Simulation summary

Li₂LuInO₄ [I-4m2] / SevenNet-l3i5 (machine-learned potential) / C44: 64.64 GPa